DFT results

near-interface oxygen vacancy in the a-HfO2/a-In2O3 stack with 2 La substituted for 2 Hf next to the vacancy, z = 1.0 Å into amorphous HfO2, with z = 0 at interface 1 / TASK (remark: one site in one model; the same calculation in HSE06 missed its lab check) / (+2/0) charge transition level above the a-In2O3 VBM: 0.60 eV